First-principles data

α-cristobalite SiO₂(101) at a hydroxyl coverage of 4.9 nm⁻² (one OH per silanol Si), reaction Zn-O-H* + Zr(NMe2)4 → Zn-O-Zr(NMe2)3* + HNMe2 (next cycle's ligand exchange; following O-H* + ZnMe2 → O-ZnMe* + CH4 and then O-ZnMe* + H2O → O-Zn(OH)* + CH4; the grafted Zn is bonded to one O and one OH of the surface), 1.63 nm² cell by r²SCAN+rVV10 -> ΔE_ZPE for the forward barrier from the adsorbed state -0.10 eV, zero-point correction to ETS − E(separated reactants) -0.07 eV, ZPE correction to the pre-reaction adsorption energy 0.02 eV, ZPE contribution to ΔE_rxn (separated products relative to separated reactants) 0.03 eV
gaseous Zr(OMe)4(NHMe2), name: (dimethylamine)tetramethoxozirconium by B2GP-PLYP-D3(BJ)//ωB97X-D3(BJ) (remark: not checked against measurements) -> ionization energy without geometry relaxation 9.05 eV
tetragonal (P42/nmc) ZrO2 with Ca on 6.25% of the cation sites and compensating vacancies on 3.12% of the O sites, clamped to the polar phase's (111) plane at 0% biaxial strain, in its own lowest orientation, one quasi-random Zr30Ca2O62 cell by r²SCAN+rVV10 -> effective coordination number of calcium 7.2, mean bond length at Ca sites 2.373 angstrom, effective coordination number of zirconium 6.7, mean bond length at Zr sites 2.153 angstrom, effective coordination number of oxygen 3.4, mean bond length at O sites 2.160 angstrom
the reaction RuCl4* → RuCl3* + Cl* on Ru/Si-terminated CsCl-type RuSi(110) precovered with 4.1 I per nm², 0.97 nm² cell by harmonic transition-state theory on optB88-vdW//rev-vdW-DF2 (remark: the same calculation in rev-vdW-DF2 missed its lab check on clean surfaces' barriers; the layer rearranges into a higher form than its reference, and a lower one may exist; an adsorbed state may be short-lived; the saddle has no imaginary mode on a rigid slab; may be too fast, as any rise to the separated fragments isn't counted) -> log10 of the forward rate constant in s⁻¹ at 200 °C 6.2, log10 of the forward rate constant in s⁻¹ at 300 °C 7.3, log10 of the forward rate constant in s⁻¹ at 400 °C 8.0
the reaction PtCl2(CO)2* → PtCl2(CO)* + CO* on Si-terminated PtSi(011) (axes b < a < c) precovered with 17.7 Pt per nm², 1.58 nm² cell by harmonic transition-state theory on rev-vdW-DF2 (remark: this method missed its lab check on clean surfaces' barriers; the surface itself rearranges; may be too fast, as any rise to the separated fragments isn't counted) -> log10 of the reactive uptake coefficient per gas-surface collision at T = 300 °C 0.0
elementary step CH₃CH(CH₃)OH* → CH₃CH(CH₂)OH* + H* on C₂H₅-covered Ru(0001) with 4.9 preadsorbed C₂H₅ per nm², 1.02 nm² cell by harmonic transition-state theory on rev-vdW-DF2 (remark: this method missed its lab check on clean surfaces' barriers; the layer has a lower arrangement that the search missed; the search may have missed a lower arrangement of the layer; any barrier to entering the layer is left out; may be too fast, as any rise to the separated fragments isn't counted) -> common logarithm of the reaction probability per surface collision from the gas phase at 300 °C, layer blocking not included -6.9
indium gallium oxide (amorphous, 2 In per 1 Ga), In atom (bonded to 5 O; 3.61 Å from the defect) at an O vacancy (charge +2; the missing O was bonded to 2 In and 1 Ga; nearest metals Ga at 2.0 Å, In at 2.0 Å, In at 2.5 Å, In at 3.4 Å and In at 3.4 Å) by DFT-r2SCAN (remark: such values missed their lab check, which had only other elements; a learned potential made the glass) -> quadrupole coupling constant C_Q of ¹¹⁵In -154 MHz, ηQ 0.42
gaseous Nb(OEt)3, name: triethoxoniobium by G0W0@ωB97X-D3(BJ)//ωB97X-D3(BJ) (remark: not checked against measurements) -> EB of occupied level 7 (numbered from the HOMO, degenerate levels grouped) 13.8 eV, EB of occupied level 8 (numbered from the HOMO, degenerate levels grouped) 14.4 eV, EB of occupied level 9 (numbered from the HOMO, degenerate levels grouped) 14.7 eV, EB of occupied level 10 (numbered from the HOMO, degenerate levels grouped) 15.9 eV, EB of occupied level 11 (numbered from the HOMO, degenerate levels grouped) 16.1 eV, EB of occupied level 12 (numbered from the HOMO, degenerate levels grouped) 16.2 eV
TiN in Fm-3m, open step along [11-2] on the Ti-ended (111) surface, unreconstructed, one layer high, from the vicinal (153) surface with terraces 4.5 Å wide, lowest-energy edge termination in PBEsol at midway chemical potentials, whose least coordinated atom is Ti with 3 neighbours, with 1 more N atom per period than the crystal and its terraces would have by RPBE on rescaled PBEsol geometries (remark: such dipoles came out smaller than the few measured ones) -> step-induced dipole moment μ per edge repeat (μ > 0 lowers the work function) 1.013 D
rupture of the silicon–oxygen bond of the low-k organosilicate model compound Si(CH₃)₂(OH)-OSi(OH)₃ by the HF₂⁻ anion in an aqueous medium, 3 further explicit waters, etchant at 1 mol/L, associative path by ωB97M-V/C-PCM//B3LYP-D4 (remark: this method missed its lab check; no saddle was found, so a constrained structure stands in for it) -> ΔG(separated reactants → TS2) for Si–O bond cleavage with transfer of hydrogen at 25 °C 79.4 kJ mol⁻¹
product complex of the gas-phase ligand exchange Nb(N(CH3)2)5 + Si2H6 → NbH(N(CH3)2)4 + CH3N(CH3)SiH2SiH3, singlet by ωB97X-D3(BJ) -> Si-N internuclear distance for the bond formed in going from reactants to products 1.79 angstrom, MBO of the Si–N bond that forms in the reaction 0.91
double C substitution at adjacent upper and lower Se sites of an isolated 2H-WSe₂ monolayer by dielectric-dependent range-separated hybrid r²SCAN (remark: a charge is only barely stable; such values missed their lab check) -> E(+1/0) - E_VBM 0.10 eV, E_CBM - E(+1/0) 2.48 eV, absolute (+1/0) transition level (vacuum level = 0) -5.67 eV
H₃PO₄-mediated Ta–O bond scission in the Ta₂O₅ model cluster TaO(OH)₂-OTaO(OH)₂ in water, 1 further explicit water, etchant at 1 mol/L, a path on which the metal first binds the new group by r²SCAN-D4/SMD//B3LYP-D4 (remark: this method missed its lab check; in ωB97M-V/SMD it lies below a neighboring minimum, so is no barrier from that side; includes the metal's uptake of water; the metal may hold too few waters; forms with a further bridge, which can be much lower, were left out) -> ΔG of TS1 for Ta-O bond formation at 25 °C with respect to the separate reactants -47.7 kJ mol⁻¹
H₃PO₄-mediated Si–O bond scission in the SiO₂ model cluster Si(OSiH₃)F₂-OSiH₃ in water, no further explicit waters, etchant at 1 mol/L, an alternative to the lowest path found, associative path by r²SCAN-D4/SMD//B3LYP-D4 (remark: this method missed its lab check) -> Gibbs free energy of activation ΔG‡ at 25 °C for the greatest climb from the reactants or any previously reached minimum 63.2 kJ mol⁻¹
Hf₀.₅Zr₀.₅O₂ (Pca2₁) doped with Ti at 12.5% of the cation sublattice, clamped to the polar phase's (001) plane at 0% biaxial strain, in its own lowest orientation, one quasi-random Hf14Zr14Ti4O64 cell by DFT (LDA) (remark: not checked against measurements) -> total energy difference with respect to the Pca2_1 ferroelectric film 0.0 meV per formula unit
molybdenum at the symmetric [11̄0] tilt boundary Σ3 (112) of fcc iridium, substituting for Ir, 1.38 solute atoms per nm² by r²SCAN + Landauer transport (remark: this method missed its lab check on pure metals' clean boundaries; the solute hardly binds there; the solute's site lies off the boundary plane; may not be converged) -> solute-induced increase in specific grain boundary resistance 0.052 fΩ m², area-normalized resistance 0.626 fΩ m², mean electron reflectance 55.5 %, Landauer conductance per unit area 0.8863 ×10¹⁵ S/m²
chlorinated monoclinic HfO₂(1̄11) with 2.3 terminal and 6.9 bridging Cl per nm², one impact of a neutral 15 eV Ar atom, incident along the normal, aimed at a point 0.1 Å from the highest Hf atom, on a line that passes 0.10 Å from Hf at the top and 1.27 Å from O 1.5 Å below the top, slab at 0 K, depths below the host's highest atom, negative above it by r²SCAN molecular dynamics (remark: one trajectory, not a mean) -> ΔPE at 54.8 fs 5.97 eV, ΔPE at 68.4 fs 5.31 eV, ΔPE at 81.9 fs 5.39 eV, ΔPE at 95.1 fs 6.20 eV, ΔPE at 108.2 fs 6.53 eV, ΔPE at 121.3 fs 6.41 eV
HCl-assisted oxidation by H₂O₂ in water of the Ge-Si bond in a GeH₂(OH)-SiH₃ cluster representing SiGe, 3 further explicit waters, etchant at 1 mol/L, its parts already together, multistep oxidation by ωB97M-V/C-PCM//B3LYP-D4 (remark: this method missed its lab check) -> reactant-complex free energy at 25 °C, referenced to the free reactants 4.4 kJ mol⁻¹, Gibbs free energy of the first intermediate (bond intact) relative to the separated reactants at 25 °C 53.0 kJ mol⁻¹, G(INT2) − G(separated reactants) at 25 °C (bond cleaved, no new bond in its place) 46.6 kJ mol⁻¹, Gibbs energy of the third transition state relative to the separated reactants (Ge-O forms, O-O breaks and H transfer, 25 °C) 81.4 kJ/mol, relative Gibbs energy of the post-reaction complex (25 °C, separated reactants as zero) -445.7 kJ mol⁻¹
CFO adsorbed on Pt(111) by rev-vdW-DF2 (remark: this method missed its lab check) -> E_form using H₂O, CH₄, HF and H₂ gases as references 1.78 eV
O loss from MoO₂Cl₂* to give MoOCl₂* and O* on the Si-terminated (110) facet of Mo₃Si already carrying 7.4 Cl adatoms per nm², 1.35 nm² cell by rev-vdW-DF2 (remark: this method missed its lab check on clean surfaces' barriers; the layer rearranges into a higher form than its reference, and a lower one may exist; any barrier to entering the layer is left out) -> TS energy vs. gas-phase reactant -0.62 eV
interstitial C diffusion along the (113) twin boundary in C54-type TiSi₂, with a the shortest axis and c the longest by DFT-PBEsol (remark: not checked against measurements) -> ΔE_seg (reference: same defect in bulk TiSi₂, negative = segregation favored) -1.83 eV
clean W(110), band of the antisymmetric C-H stretch of CH3 bonded to Si and W (2 modes per cell) at the reacting site after the step SiMe3(NMe2) → SiMe3* + NMe2*, 1.1 nm² cell by DFT-PBEsol (remark: the product may have lower forms) -> average length of the stretching bonds 1.103 angstrom
HZO (HfZrO₄) in Pc, Ta on the Hf site, polar orthorhombic phase, Hf and Zr in alternate (001) planes, charge -1, spin 1, about C1 symmetry, nucleus: O with 1 Hf at 2.09 Å, 1 Zr at 2.10 Å and 1 Ta at 2.11 Å, 2.11 Å from the atom with the most spin by DFT-HSE06 -> ¹⁷O A_iso 4.03 MHz, ¹⁷O anisotropic HFCC A_aniso (A∥ = A_iso + 2A_aniso) 1.05 MHz, ¹⁷O quadrupole coupling constant 1.98 MHz, quadrupolar asymmetry parameter ηQ 0.45, integrated spin magnetization in the atom's Voronoi volume 0.062 electrons, atomic s spin population ρs (PAW sphere) -0.001 electrons
clausthalite (lead selenide), Ge on the Pb site by DFT-HSE06 (remark: this method missed its lab check) -> only stable charge state q 0.00 e
a single W adatom on Al(111) with Zr in a quarter of its top layer by RPBE (remark: the same calculation in r2SCAN+rVV10 missed its lab check on metal adatoms; a lower site may have been missed; the adatom is metastable, as it's lower once it enters or rearranges the surface; functionals disagree on its spin; the added element's arrangement is assumed) -> adatom adsorption energy E_ads (gas-phase atom as zero, negative if bound) -3.268 eV
IrSi in Pnma, In migration by the vacancy mechanism, on Si's site, paired with a vacancy of Si, axes b < a < c by RPBE on r²SCAN geometries (remark: not checked against measurements) -> Eb(solute–vacancy), with Eb > 0 for attraction 0.43 eV
zinc blende aluminum arsenide in F4̄3m, Al on the As site, net spin 2 μB at charge +2 and 3 μB at charge +1 by DFT-HSE06 (remark: one charge is never the lowest (negative U); such values missed their lab check) -> accepting-mode phonon energy ħΩ for charge state +2, along the +2/+1 configuration coordinate 15 meV, relaxation energy in charge state +1, from the equilibrium geometry of charge state +2 0.84 eV, Huang–Rhys S of the final charge state +1 after a vertical transition at the geometry of charge state +2 26, accepting-mode phonon energy ħΩ for charge state +1, along the +2/+1 configuration coordinate 32 meV, emission bandwidth at 0 K for electron capture by a center of charge +2 0.32 eV
amorphous In-Ga-Zn-O (In:Ga:Zn = 2:1:2), O atom (bonded to 1 In, 1 Ga and 2 Zn; 2.72 Å from the defect) at interstitial H (charge -1; as H on metal; nearest metals Zn at 1.7 Å, Ga at 2.0 Å, Zn at 2.0 Å, Ga at 3.1 Å and Zn at 3.2 Å) by DFT-r2SCAN (remark: such values missed their lab check; a learned potential made the glass; usually not the lowest form at this charge) -> electric quadrupole coupling constant C_Q of the O-17 nucleus -2.70 MHz, ηQ 0.24
surface reaction SiH₃N(CH₃)₂* → SiH₂N(CH₃)₂* + H* over CoSi(100) (Co/Si termination) at an acac coverage of 2.6 per nm², 1.56 nm² cell, acac: acetylacetonate by harmonic transition-state theory on rev-vdW-DF2 (remark: this method missed its lab check on clean surfaces' barriers; it may split as it lands; may be too fast, as any rise to the separated fragments isn't counted) -> log10 of the forward rate constant in s⁻¹ at 200 °C 8.3, log10 of the forward rate constant in s⁻¹ at 300 °C 8.5, log10 of the forward rate constant in s⁻¹ at 400 °C 8.7
ZnInGaO4 in R3m, Y on Zn's site, ordered model, charge +1, no free-carrier scattering, 1e20 defects/cm³ by HSE06 (partly with r²SCAN force constants) + T-matrix and Boltzmann transport (remark: the same calculation in r2SCAN missed its lab check on dopants that give free carriers; the defect's scattering is probably a little low; the real, disordered material conducts heat much less well) -> phonon thermal conductivity parallel to the c-axis at T = 300 K 15.3 W/m·K
4H-silicon carbide, Mg on the Si site, 4H polytype, charge 0, C3v symmetry, local vibrational mode: the 2nd highest of 3, mostly of atoms other than the defect's Mg, 2-fold degenerate, in a phonon gap by PBEsol at r²SCAN's lattice (remark: its lab check passed, but had no case like this) -> harmonic vibrational frequency (96-site supercell, single k-point) 645 cm-1
short-circuited capacitor of tetragonal P4mm KNbO₃(001) with Ir-terminated IrAl(001) electrodes, 16 cation planes thick, ending in NbO2 below and KO above, CsCl-type IrAl strained to fit the film, abrupt single-domain model, polarized toward the top interface by TASK on r²SCAN+rVV10 geometries (remark: not checked against measurements; the electrode is strained by up to 6.1%; sensitive to the k-mesh; carriers spilled into the film in r2SCAN+rVV10, so barriers and fields reflect a pinned band edge, not the interface) -> out-of-plane E-field in the film (negative if depolarizing) -1.9 MV/cm